Calculated properties

We ran DFT (PBE) on Al6PAs4Sb (space group R3) and found that its hole mass (harmonic mean over directions) is 0.317 m_e.

When tetragonal Mg2SnZnO4 (space group I4mm, #107) is calculated with DFT (PBEsol) (remark: doubtful), the hole mass (harmonic mean over directions) is 1.494 m_e.

When tetragonal ordered PbHf0.5Zr0.5O3 (space group P4/mmm, #123) (external pressure of 2 GPa) is calculated with DFT (PBEsol) (remark: doubtful), the hole mass (harmonic mean over directions) is 0.455 m_e.

When Ca2TiPtO6 (space group C2/m) is calculated with DFT (PBE), the hole mass (harmonic mean over directions) is 2.877 m_e.

We ran r2SCAN meta-GGA on tetragonal ordered Hf0.5Ti0.5O2 (space group P-4m2, #115) (external pressure of 12 GPa) (remark: doubtful) and found that its hole mass (harmonic mean over directions) is 1.143 m_e.

We ran revPBE on rhombohedral Sr3MgPtO6 (space group R-3c, #167) (remark: doubtful: the differences between the cells may be largely numerical noise or rounding) and found that its hole mass (harmonic mean over directions) is 1.749 m_e.

We ran r2SCAN meta-GGA on trigonal YScInN3 (space group P3m1, #156) (remark: doubtful) and found that its hole mass (harmonic mean over directions) is 0.434 m_e.

When SnPSe3 (space group P21/c) (-3% uniaxial strain along [100]) is calculated with DFT-LDA, the hole mass (harmonic mean over directions) is 0.381 m_e, the energy relative to the unstrained cell is 2.467 meV/atom and the uniaxial stress, positive in tension is -1.106 GPa.